Simulation summary

MS1 run on Ga2Al2S2TeSe3 (P1) (remark: doubtful: it includes the strain energy of another functional's geometry) finished: ΔH_mix relative to GaAlSSe₂ (Cc) and GaAlSTe₂ (Cc) = 3.549 meV/atom